DFT results

compound; system; method; remark; smallest bond length between N of the adsorbate and Mo of the surface [Å]; internal N-N bond length of the adsorbate [Å]; internal N-O bond length of the adsorbate [Å]
N2O adsorbed on Mo(110) with a precoverage of 4.5 N(CH3)2 nm⁻²; 1.12 nm² surface supercell; rev-vdW-DF2; "an adsorbed state may be short-lived; it may split as it lands"; 2.06; 1.43; 1.26